CaAl2C2 (P-3m1), external pressure of 4 GPa; M06-SX; computed band-gap energy 1.75 eV
Sc4RuCo (I422); HSE03; computed band-gap energy 0.00 eV
Rb4ClBr3 (Pm-3m), uniaxial strain ∥ [110]: -1.2%; hybrid DFT (HSE06); computed band-gap energy 5.52 eV
MgYAu2Cd2 (P-3m1); mBEEF; computed band-gap energy 0.00 eV
Y4Al3N7 (R3m); HISS; computed band-gap energy 1.69 eV
InSiTe2S (C2); DD-RSH-CAM; computed band-gap energy 1.31 eV
HfTe (Pnma); hybrid DFT (HSE06); computed band-gap energy 0.00 eV
LiSeS7 (Cm); HSE06+D3(BJ); computed band-gap energy 0.00 eV